1. reaction [Hg(C₂HO₄)(H₂O)₅]⁺ ⇌ [Hg(C₂O₄)(H₂O)₃] + 2 H₂O + H⁺ in aqueous solution, ligand, in any protonation state: oxalate: ωB97M-V/SMD//B3LYP-D4 with 12 explicit outer waters (remark: this method missed its lab check; the method's mean absolute error on like measurements is 1.6 log units) pKa (25 °C) -0.4, standard Gibbs free energy change for the reaction at 25 °C -2.4 kJ/mol
2. diffusive transport of zinc in the bulk of ruthenium: DFT (r2SCAN) (remark: this method missed its lab check) substitutional Zn energy relative to the most stable Zn site there 0.00 eV, energy of the Zn_Ru–v_Ru pair above the most favourable Zn configuration there 2.55 eV
3. initially bare Si(111), with adatoms and rest atoms (2×2), after adsorbing 2.6 Br per nm², reaction Br(g) → Br(surface), 1.53 nm² cell: rev-vdW-DF2//r²SCAN+rVV10 (remark: r2SCAN+rVV10 missed its lab check on metals) mean differential reaction energy over the range from zero to this coverage -3.46 eV
4. sapphire (Al₂O₃), Co replacing Al, charge +1, spin 1/2, about C3 symmetry, nucleus: O with 3 Al at 1.88 to 2.01 Å and 1 Co at 1.90 Å, 1.9 Å from the atom with the most spin, mean of 3 alike: r²SCAN on HSE06 geometries oxygen-17 quadrupole coupling constant (QCC) -4.78 MHz, ∫(ρ↑ − ρ↓) dV over the atom's Voronoi cell -0.009 electrons